First-principles data

| Compound | Symmetry | Case | Theory | Remark | Result |
|---|---|---|---|---|---|
| Mn2FeAl3 | P4/mmm | +1% biaxial strain in the (001) plane | r²SCAN | - | density of states within about 0.4 eV of the Fermi energy 0.604 states/eV per atom; maximum atom-resolved spin moment 2.423 μ_B |
| GaCoV₃Te₈ | R3m, #160 | - | TM | doubtful: the cell's symmetry or starting geometry may have kept it from a lower structure | density of states within about 0.4 eV of the Fermi energy 0.377 states/eV per atom; spin polarization P close to the Fermi level 52.42 %; maximum atom-resolved spin moment 1.507 μ_B |
| Sn₆Mn₅ | Immm, #71 | at the lattice parameters of Mn₅Ga₆ | GGA-PBEsol | - | density of states within about 0.4 eV of the Fermi energy 0.890 states/eV per atom; spin polarization P close to the Fermi level -35.68 %; maximum atom-resolved spin moment 1.528 μ_B |
| Pd₂AgCo₃Sb₆ | R-3, #148 | - | AM05 | - | density of states within about 0.4 eV of the Fermi energy 0.646 states/eV per atom |
| PuB2C | R-3m | +3% biaxial strain in the (10-10) plane | r²SCAN | - | density of states within about 0.4 eV of the Fermi energy 0.643 states/eV per atom; spin polarization P close to the Fermi level 66.31 %; maximum atom-resolved spin moment 4.439 μ_B |
| CuFe₂ScZr₂ | I4mm, #107 | +1.2% (110) biaxial strain | GAM | - | density of states within about 0.4 eV of the Fermi energy 0.819 states/eV per atom |
| NiCr₅Nb₆ | Immm, #71 | -1.2% uniaxial strain parallel to [001] | HSE | - | density of states within about 0.4 eV of the Fermi energy 0.625 states/eV per atom; strain energy Es 1.049 meV atom⁻¹; longitudinal stress in uniaxial tension (+) or compression (−) -1.610 GPa |
| Co₂TiGe | P4/mmm, #123 | - | HSE | doubtful: a missing or small moment may come from starting with too little spin, or none | density of states within about 0.4 eV of the Fermi energy 0.425 states/eV per atom |
| Mn₅B₂ | C2/c, #15 | ε = +3% along [010], all other strain components zero | HSE | doubtful: the result may owe much to the strain of another method's geometry | density of states within about 0.4 eV of the Fermi energy 0.308 states/eV per atom; spin polarization P close to the Fermi level -22.32 %; maximum atom-resolved spin moment 3.231 μ_B |
| CuBi2S4 | C2/m | - | optB88-vdW | - | density of states within about 0.4 eV of the Fermi energy 0.466 states/eV per atom |
| CrIrLu₂O₈ | Cmmm, #65 | - | MS-B86bl | - | density of states within about 0.4 eV of the Fermi energy 0.379 states/eV per atom; spin polarization P close to the Fermi level 47.51 %; maximum atom-resolved spin moment 1.666 μ_B |
| Np₂Te₅ | P4₂/nmc, #137 | - | HSE | - | density of states within about 0.4 eV of the Fermi energy 0.534 states/eV per atom; spin polarization P close to the Fermi level 46.93 %; maximum atom-resolved spin moment 3.718 μ_B |